Calculated properties

We ran PBE on rhombohedral Mn5Ag3Al5 (space group R3m) and found that its mean atomic volume is 15.2 Å3/atom.
We ran SevenNet-0 (machine-learned potential) on monoclinic Co3PtSiGe (space group Pm) and found that its frequency of the lowest Γ-point optical mode (negative values denote imaginary frequencies) is 44.79 cm⁻¹.